Calculated properties

Compound & Space group & Case & Theory & Remark & Result & experiment \\
\hline
Sn$_{4}$RbP$_{3}$O$_{12}$ & F$\bar{4}$3c & - & LAK & - & hole effective mass m$_{h}$* harmonically averaged over directions 2.399 m₀ & - \\
α-V2O5 & Pmmn & (010) surface, 17.3 Å film & PET-OMAD-S (machine-learned potential) & - & specific surface energy 0.68 J/m2 & - \\
GeSi$_{2}$N$_{4}$ & Pm & neutral Ge vacancy (site 1 of 2), 42-atom cell, from the pure elements & DFT (r2SCAN) & doubtful: it includes the strain energy of another functional's geometry & defect formation enthalpy ΔH$_{f}$ 9.56 eV & - \\
Hf2ZrS3Se3 & Cm & sheet, 3 layers & vdW-DF-C09 & doubtful & CBM depth below vacuum 5.20 eV & - \\
LaIn3 & Pm-3m & (111) surface, 5.5 Å film & PBE+D3(BJ) & - & vacuum work function 3.36 eV & - \\
MgZn2-type Au$_{2}$K & - & - & DFT (PBEsol) & - & density of states within about 0.4 eV of the Fermi energy 0.248 states/eV per atom & - \\
Nb$_{2}$SrBa$_{3}$O$_{9}$ & P$\bar{3}$m1 & Mo-for-Nb substitution, 1 in 4 & DFT (PBE) & - & lattice parameter along the a axis 5.998 angstrom; lattice constant c 7.713 angstrom; average of the 3 shortest interatomic distances from the doping site 1.890 angstrom; volumetric strain based on volume per atom -0.829 % & - \\
GeSiCSn(11$\bar{2}$0) & P3m1 & 3.7 Å film & DFT (PBE) & - & average nearest-neighbor distance 2.006 angstrom; film thickness (nucleus to nucleus) 2.936 angstrom; minimum atomic pair distance r$_{min}$ 1.776 angstrom & - \\
Au$_{5}$Pt & C2/m & - & DFT (PBE) & - & density of states within about 0.2 eV of the Fermi energy 0.343 states/eV per atom & - \\
trigonal Al₄TeSeS₂ & P3m1 & substitutional Sn on the Al site (site 3 of 4), 1 in 16 & PBE+D3(BJ) & - & lattice parameter along the a axis 3.749 angstrom; lattice constant c 16.13 angstrom; average of the 4 shortest interatomic distances from the doping site 2.605 angstrom; volumetric strain based on volume per atom 0.937 % & - \\
NaO$_{3}$Br(001) & P2$_{1}$3 & 10.0 Å film & DFT (PBE) & - & valence band maximum below the vacuum level 6.50 eV & - \\
Ti$_{2}$CO & R$\bar{3}$m & P-for-C substitution, 1 in 7 & DFT (PBE) & - & density of states within about 0.4 eV of the Fermi energy 0.434 states/eV per atom & - \\
monoclinic GaInO$_{3}$(100) & C2/m & 12.7 Å film & PBE+D3(BJ) & - & CBM depth below vacuum 4.98 eV & - \\
Nb$_{3}$SrBa$_{2}$O$_{9}$ & P$\bar{3}$m1 & - & DFT-LDA & - & computed E$_{g}$ 0.00 eV & - \\
Ga$_{4}$SbAs$_{3}$ & P$\bar{4}$3m & - & DFT-LDA & - & incompressibility 69 GPa & - \\
Ga$_{5}$InP$_{6}$ & P3m1 & Ge-for-Ga substitution (site 3 of 5), 1 in 15 & DFT (r2SCAN) & - & ΔE$_{sub}$ 1.77 eV & - \\
HgZnS2 & P3m1 & (11-20) surface, 5.9 Å film & HSEsol & - & computed E$_{g}$ 2.78 eV & - \\
MoWC(001) & P2$_{1}$2$_{1}$2 & 12.0 Å film & DFT (r2SCAN) & - & vacuum work function 4.32 eV & - \\
Mo$_{2}$W$_{2}$Se$_{7}$Te & Cm & neutral antisite Mo on the Se sublattice (site 1 of 7), 24-atom cell & r2SCAN+rVV10 & - & computed HOMO-LUMO energy gap ΔE$_{HL}$ 0.155 eV & - \\
Ru$_{2}$NbTi(110) & P4/mmm & 4.3 Å film & DFT (PBEsol) & - & density of states within about 0.2 eV of the Fermi energy 0.851 states/eV per atom & - \\
magnesium germanium nitride (MgGeN$_{2}$) & P3m1 & (11$\bar{2}$0) surface, 12.8 Å film & PBE0@PBE & - & valence band maximum below the vacuum level 5.97 eV & - \\
GeSi$_{2}$C$_{2}$Sn & I$\bar{4}$m2 & - & PET-MAD-S 1.6 (machine-learned potential) & - & V/N 15.3 Å3/atom & - \\
GaAl$_{2}$Li$_{3}$O$_{6}$ & C2/m & - & PET-OMat-S+D3(BJ) (machine-learned potential) & - & V/N 8.3 Å3/atom & - \\
GeSiN2O & P21 & (100) surface, 9.7 Å film & DFT (PBE) & doubtful & minimum atomic pair distance r$_{min}$ 1.611 angstrom & - \\
NiPdFe(010) & Imm2 & 5.3 Å film & DFT (PBEsol) & - & magnetization M 1.38 μB per atom & - \\
AlMo$_{3}$ & Immm & - & DFT (r2SCAN) & - & lattice parameter along the a axis 3.177 angstrom; unit-cell edge length b 4.409 angstrom; lattice constant c 8.793 angstrom; volumetric mass density 8.489 g/cm^3; average nearest-neighbor distance 2.656 angstrom; average distance from Mo to its 8 nearest neighbors 2.704 angstrom & AlMo3 (Pm-3n): density = 8.2 g/cm³ \\
Ge$_{2}$SiC(11$\bar{2}$0) & R3m & 8.8 Å film & DFT-LDA & - & density of states within about 0.2 eV of the Fermi energy 0.309 states/eV per atom & - \\
TiZrSi$_{2}$ & - & (100) film, about 7 Å thick (on the ordered crystal's own axes), with W for the outermost Ti & DFT (r2SCAN) & - & vacuum work function 4.02 eV & - \\
CsRbO2 & Imm2 & - & DFT (r2SCAN) & - & hole effective mass m$_{h}$* harmonically averaged over directions 1.972 m₀ & - \\
NbTiCN & I$\bar{4}$m2 & - & PET-OMAD-S (machine-learned potential) & - & incompressibility 267 GPa & - \\
W$_{5}$HfN$_{6}$ & P$\bar{3}$1m & neutral W vacancy (site 1 of 3), 36-atom cell & DFT (PBE) & - & density of states within about 0.4 eV of the Fermi energy 0.339 states/eV per atom & - \\
tetraindium tritelluride (In$_{4}$Te$_{3}$) & R$\bar{3}$m & neutral In vacancy (next to 6 Te), 28-atom cell, In-rich & r2SCAN+D4 & doubtful: it includes the strain energy of another functional's geometry & defect formation enthalpy ΔH$_{f}$ 0.33 eV & - \\